Calculated properties

HSE06 predicts that the (110) surface of La3Au3Bi4 (I-43d) (ending in 2 Bi over LaAu, from the bulk band edges) has a VBM depth below vacuum of 4.9 eV. HSE06 predicts that NbO10V3(102) (P-4m2) (2 O (out of NbO3) termination above V (out of VO), O, VO (out of VO3) and 2 O, from the bulk band edges) has a VBM depth below vacuum of 8.1 eV. r²SCAN gives the (301) surface of calcium oxalate (CaC2O4) (Pmna) (CaCO2 termination above CO2, from the bulk band edges) a VBM depth below vacuum of 6.9 eV. HSE06 predicts that SeTe2(11-20) (R3m) (a half layer of SeTe2 termination above SeTe2, from the bulk band edges) has a VBM depth below vacuum of 5.5 eV. HSE06 gives Bi2FePdZr2(101) (I-42d) (a half layer of ZrBi termination above Pd, from the bulk band edges) a VBM depth below vacuum of 4.0 eV. HSE06 gives La5Nb2O12(100) (C2/m) (2 La termination above 4 O, from the bulk band edges) (remark: The ionisation energy lies outside the usual range, so it may be wrong) a VBM depth below vacuum of 2.1 eV. r²SCAN+rVV10 predicts that SrTeO3·H2O(110) (P21/c) (Te termination above H, from the bulk band edges) has a VBM depth below vacuum of 6.2 eV. HSE06 gives T2-Al2C2Mg(0001) (P-3m1) (Al termination above C, from the bulk band edges) a VBM depth below vacuum of 4.0 eV. HSE06 predicts that the (010) surface of C14H16CdN2O6S (C2/c) (ending in 2 H (out of H2S) over 2 C (out of C6H4O4), 2 H, half a plane of C, 2 H, C4H4O4 (out of C6H4O4), S (out of H2S) and C2N2, from the bulk band edges) has a VBM depth below vacuum of 5.3 eV. r²SCAN predicts that the (111) surface of Cu2ScO4 (C2/c) (ending in half a plane of Cu over 2 O, from the bulk band edges) has a VBM depth below vacuum of 5.5 eV. HSE06 predicts that CaSnSr(100) (Pnma) (Sr termination above Ca, from the bulk band edges) has a VBM depth below vacuum of 2.4 eV. r²SCAN+rVV10 gives Bi4GeS7(0001) (P-3m1) (S termination above Bi, S and Ge, from the bulk band edges) a VBM depth below vacuum of 6.2 eV. r²SCAN gives Ag2F5(1-10) (P-1) (Ag termination above 2 F, from the bulk band edges) a VBM depth below vacuum of 8.1 eV. HSE06 gives CdCsDyTe3(010) (Cmcm) (a half layer of Cs termination above 2 Te, from the bulk band edges) (remark: 4f levels left out) a VBM depth below vacuum of 3.0 eV. HSE06 gives ordered Mg0.75Cd0.25Te(100) (P-4m2) (MgCdTe2 termination above Mg2Te2, from the bulk band edges) a VBM depth below vacuum of 6.2 eV. HSE06 predicts that C4Cs4N4Re6S9(11-1) (P-1) (2 N (out of CsN2S2) termination above Cs (out of Cs2S2), 2 C, CsS2 (out of Cs2S2), 2 S, 2 Re, CsS2 (out of CsN2S2) and CsN2S2, from the bulk band edges) has a VBM depth below vacuum of 5.3 eV.